First-principles data

optB88-vdW//rev-vdW-DF2 run on O₂ adsorbed on O-precovered Rh(211) with 16.9 O atoms per nm², supercell area of 1.07 nm² (remark: the same calculation in rev-vdW-DF2 missed its lab check on clean surfaces; the surface itself rearranges; the layer rearranges into a higher form than its reference, and a lower one may exist; an adsorbed state may be short-lived; it may split as it lands; the layer has a lower arrangement that the search missed; may include a further rebuilding of the surface; the layer is metastable) finished: adsorption energy difference from the bare surface (positive if weaker) = 0.38 eV
r²SCAN+rVV10 run on polar orthorhombic (Pca21) ZrO2 with Sr on 3.12% of the cation sites and compensating vacancies on 1.56% of the O sites, (001) film at 0% biaxial strain, one quasi-random Zr31SrO63 cell, single domain, axis 1 the long one and 3 along the polarization as counted from fluorite (remark: not checked against measurements) finished: piezoelectric coefficient e33 = -1.60 C/m2, piezoelectric coefficient e31 = -1.49 C/m2, piezoelectric coefficient e32 = -1.97 C/m2, piezoelectric coefficient e15 = -0.25 C/m2, piezoelectric coefficient e24 = 0.65 C/m2
B2GP-PLYP-D3(BJ)//ωB97X-D3(BJ) run on gaseous PtH2, name: platinum dihydride (remark: not checked against measurements) finished: vertical ionization potential = 9.22 eV, AIE = 9.22 eV, vertical electron affinity = 0.45 eV, adiabatic electron affinity Eea = 0.81 eV
r²SCAN+rVV10 run on a free-standing (101) film of 8 cation layers cut from polar orthorhombic (Pca21) ZrO2, polar axis c, with 3 HF taken up on each face per 37 Å² cell (remark: the same calculation in HSE06 missed its lab check; it may have no barrier to the lower form; sensitive to the arrangement of H; only metastable; the k-mesh can miss a band edge) finished: ionization energy from the bulk VBM at the positive polar surface = 5.76 eV, ionisation energy from the bulk band edge (polarisation's negative face) = 7.97 eV
r²SCAN+rVV10 run on amorphous SiO2 with 4.1 OH per nm², gain peak (mostly the O-H stretch of hydrogen-bonded OH bonded to Si) in the infrared difference spectrum (after less before, reacting groups only, field normal to the surface, 20 cm-1 line width) of the step O-H* + O-SiCl3* → (O)2SiCl2* + HCl (earlier: SiCl4 binds at O-H and loses Cl as HCl), 1.5 nm² cell (remark: such values missed their lab check in r2SCAN+rVV10; one small patch, and a learned potential made the glass; the product may have lower forms) finished: harm. freq. = 3693 1/cm
PBEsol on rescaled r²SCAN geometries run on NiAl [Pm3̄m, #221], free-standing (111) slab, 0.74 nm thick,, 9 atomic planes, Al termination on each side, ordered N adsorption on the top surface at 7.1 atoms nm⁻², [101̄] transport at 300 K (remark: not checked against measurements) finished: Sharvin conductance per unit width with EF shifted by -0.2 eV = 3.52 G₀/nm, Sharvin conductance per unit width with EF shifted by -0.1 eV = 4.24 G₀/nm, Sharvin conductance per unit width with EF shifted by +0.1 eV = 4.79 G₀/nm, Sharvin conductance per unit width with EF shifted by +0.2 eV = 4.34 G₀/nm
LAK on r²SCAN geometries run on amorphous InGaZnO4 (cooled at 270 K/ps), H that isn't a hydroxyl's at an O vacancy holding one H (charge 0; with one electron trapped on metals) (remark: not checked against measurements; a learned potential made the glass; such forms are almost never the stable ones; some sites may ionize in a larger cell; some sites aren't minima in HSE06) finished: isotropic part of the hydrogen-1 hyperfine tensor averaged over 11 sites = 29 MHz, ¹H hyperfine Fermi contact term (minimum over 11 sites) = 5 MHz, isotropic part of the ¹H hyperfine tensor (highest value among 11 sites) = 125 MHz, standard deviation (1σ) of the ¹H isotropic hyperfine coupling constant over 11 sites = 35 MHz
transition-state theory with Eckart tunneling on ωB97M-V//ωB97X-D3(BJ) run on the gas-phase silylation Mo((CH3)3CN)2(N(CH3)2)2 + SiH4 → Mo((CH3)3CN)2(N(CH3)2)(SiH3) + HN(CH3)2 (remark: not checked against measurements) finished: decadic logarithm of the reaction rate constant in cm³ per molecule per second at 100 °C in the high-pressure limit = -32.3, decadic logarithm of the reaction rate constant in cm³ per molecule per second at 200 °C in the high-pressure limit = -28.4, decadic logarithm of the reaction rate constant in cm³ per molecule per second at 300 °C in the high-pressure limit = -25.8, decadic logarithm of the reaction rate constant in cm³ per molecule per second at 400 °C in the high-pressure limit = -23.9
r²SCAN+rVV10 run on pseudomorphically strained Mo thin film on an adsorbate-free Ti-terminated TiN(111) substrate, 3 atomic layers (remark: the slab's magnetism may be an artefact) finished: work function, φ = 4.35 eV, nearest-neighbor distance from the first layer to substrate Ti = 2.70 angstrom, mean Bader charge per first-layer atom = -0.48 e, layer-resolved Hirshfeld spin moment per atom of the top layer, absolute value = 0.00 μB, top-layer εd relative to EF = -0.12 eV
DD-RSH-CAM run on alpha-Ga₂O₃ [R3̄c, #167], gold atom occupying a gallium lattice site (Au_Ga) finished: zero-phonon line energy E_ZPL for capture of an electron by the defect with charge +1 = 3.04 eV, Franck–Condon shift for electron capture at charge +1 = 1.52 eV, average vibrational quantum for electron capture by a centre of charge +1 = 79 meV, lower bound on the Huang–Rhys factor S for electron capture in charge state +1 = 19.3, classical barrier for nonradiative electron capture in the +1 charge state = 0.38 eV, PL peak position for radiative electron capture by the +1 charge state = 1.52 eV
CCSD(T)//ωB97X-D3(BJ) run on the gas-phase dissociation RuO2F → RuO2 + F (remark: not checked against measurements; some of this molecule's thresholds have a large triples correction) finished: bond dissociation energy (BDE) at 0 K = 4.13 eV
harmonic transition-state theory on optB88-vdW//rev-vdW-DF2 run on reaction cyclo[C(CH)CCHCHCH]* → cyclo[CCCHCHCH]* + CH* on Al/Sc-terminated Al3Sc(111) (remark: the same calculation in rev-vdW-DF2 missed its lab check on barriers) finished: log10 kf(200 °C) in s⁻¹ = 1.3, log10 kf(300 °C) in s⁻¹ = 3.3, log10 kf(400 °C) in s⁻¹ = 4.7, log₁₀(k_−1/s⁻¹), reverse step, per site with θ = 1 for each reacting adsorbate, T = 300 °C = 3.6